{"formula": "PtTi₂V", "sg": "Fm-3m", "xc": "DFT-PBEsol", "min. optical phonon freq. at Γ (imag. as negative) [cm⁻¹]": 194.5}
{"formula": "CoNiSi₂Zr", "sg": "I-4m2", "xc": "PET-OMat-S (machine-learned potential)", "min. optical phonon freq. at Γ (imag. as negative) [cm⁻¹]": 159.1}
{"formula": "CdSe₂Zn", "sg": "Pmc2₁", "case": "constrained to the CdZnS₂ lattice", "xc": "Stillinger-Weber (force field)", "min. optical phonon freq. at Γ (imag. as negative) [cm⁻¹]": 83.12}
{"formula": "MnNi₂", "sg": "I4/mmm", "xc": "MEAM (force field)", "remark": "not the ground state", "min. optical phonon freq. at Γ (imag. as negative) [cm⁻¹]": 173.8}
{"formula": "GaTe", "case": "sheet", "xc": "SCAN", "min. optical phonon freq. at Γ (imag. as negative) [cm⁻¹]": 43.32}
{"formula": "Ca2SSe", "sg": "P-6m2", "xc": "DFT-PBEsol", "min. optical phonon freq. at Γ (imag. as negative) [cm⁻¹]": 100.4}
{"formula": "GaIn₂O₆Sc", "sg": "R3", "xc": "SevenNet-l3i5 (machine-learned potential)", "min. optical phonon freq. at Γ (imag. as negative) [cm⁻¹]": 129.2}
{"formula": "Al₂Ga₆Se₇Te", "sg": "P3m1", "xc": "SevenNet-l3i5+D3(BJ) (machine-learned potential)", "min. optical phonon freq. at Γ (imag. as negative) [cm⁻¹]": 10.42}
{"formula": "PbGe7", "sg": "Pmm2", "xc": "DFT (LDA)", "min. optical phonon freq. at Γ (imag. as negative) [cm⁻¹]": 46.38}
{"formula": "potassium bismuthate (KBiO₃)", "sg": "R-3c", "xc": "SevenNet-0 (machine-learned potential)", "min. optical phonon freq. at Γ (imag. as negative) [cm⁻¹]": -59.55}
{"formula": "PtRuGeSi", "sg": "Pm", "xc": "SevenNet-l3i5 (machine-learned potential)", "min. optical phonon freq. at Γ (imag. as negative) [cm⁻¹]": 54.33}
{"formula": "yttrium oxyselenide (Y₂O₂Se)", "sg": "P-3m1", "case": "ε_[0001] = -2%, uniaxial", "xc": "DFT-PBE", "min. optical phonon freq. at Γ (imag. as negative) [cm⁻¹]": 136.3, "average electronic part of the relative permittivity": 5.516}
{"formula": "O₆SeW", "sg": "P4mm", "xc": "PET-OMAD-S (machine-learned potential)", "min. optical phonon freq. at Γ (imag. as negative) [cm⁻¹]": -175.0}
{"formula": "zinc blende GeSi", "case": "biaxial ε_∥ = -0.8%, (110) plane", "xc": "GFN1-xTB (tight binding)", "min. optical phonon freq. at Γ (imag. as negative) [cm⁻¹]": 335.2}
{"formula": "cubic perovskite CaMoO₃", "sg": "Pm-3m", "case": "constrained to the SrMoO₃ lattice", "xc": "PET-OMat-S (machine-learned potential)", "min. optical phonon freq. at Γ (imag. as negative) [cm⁻¹]": -122.8}
{"formula": "As₂Ga₅P₂Sb", "sg": "I-4m2", "xc": "GFN1-xTB (tight binding)", "min. optical phonon freq. at Γ (imag. as negative) [cm⁻¹]": 35.59}